DFT results

LaAu3Ga4 [P4/mmm] | r2SCAN+rVV10 | bulk modulus 103 GPa
Ge6Ir2Pr3Sr [P6/mmm] | r2SCAN (remark: 4f moments left out) | net magnetic moment 0.00 μB per atom
Ga2GeO5 [Pnnm] | r2SCAN+rVV10 | computed band gap 3.27 eV
Bi2Ca2OSr2 [I4/mmm] | r2SCAN | lattice thermal conductivity in its best direction at 300 K by the Boltzmann equation in r2SCAN 3.32 W/(m K)
D8m Si3W5, (100) facet | r2SCAN | work function 4.30 eV
Sc2GeTe4 [C2/m], (001) surface | r2SCAN | surface energy 0.25 J/m²
AlGaO4Zn [Imma] | r2SCAN | lattice thermal conductivity along a at 300 K by the Boltzmann equation in r2SCAN 23.75 W/(m K) | lattice thermal conductivity along b at 300 K by the Boltzmann equation in r2SCAN 24.50 W/(m K) | lattice thermal conductivity along c at 300 K by the Boltzmann equation in r2SCAN 23.05 W/(m K) | free path beyond which half of the heat is carried at 300 K by the Boltzmann equation in r2SCAN 129.8 nm | mean lattice thermal conductivity with one isotope of each element at 300 K by the Boltzmann equation in r2SCAN 24.24 W/(m K) | share of the heat-carrying phonons' scattering that is by four-phonon collisions at 300 K by the Boltzmann equation in r2SCAN 3.0 %
Al8CaCu4 [I4/mmm] | phonons alone in r2SCAN, at 300 K | mean free path of electrons at 300 K in r2SCAN, with any correction for spin-orbit coupling 20.3 nm | phonon-limited resistivity at 300 K 10.29 μΩ cm
B4V3 [Immm] | phonons alone in r2SCAN, at 300 K | mean free path of electrons at 300 K in r2SCAN, with any correction for spin-orbit coupling 9.8 nm | phonon-limited resistivity at 300 K 10.17 μΩ cm
F2KMg2NaO10Si4 [C2/m] | r2SCAN | bulk modulus 74 GPa
PtTe [R-3m] | optB86b-vdW | density 11.61 g/cm³ | energy above competing phases -5 meV/atom | states at Fermi level 0.48 per eV per atom
Al2Ga2Mn3 [I4/mmm] | r2SCAN | reflectance at 58.4 nm by TDDFT 5.6 % | reflectance at 30.4 nm by TDDFT 0.19 % | depth of absorption at 58.4 nm by TDDFT 21.3 nm | depth of absorption at 30.4 nm by TDDFT 35.6 nm